First-principles data

Task: estimate the r2SCAN+rVV10 result for AlN:O in the held-flat layered hexagonal structure, O on 6.25% of anion sites, compensating cation vacancies on 2.08% of cation sites (clamped to the wurtzite phase's (0001) plane at -2% biaxial strain, Al47N45O3 cell) (remark: not checked against measurements).
Answer: cell parameter a 3.042 Å and cell parameter c 4.498 Å

Task: estimate the RPBE//r2SCAN+rVV10 result for the reaction Y* + F* + Al(CH3)3(g) → Y(CH3)* + AlF(CH3)2(g) at the added Y atom (originally bonded to 6 F) on YF$_{3}$(010) with a single YF$_{3}$ unit added (1.66 nm² slab cell) (remark: not checked against measurements).
Answer: ligand uptake energy (negative = exothermic) 0.64 eV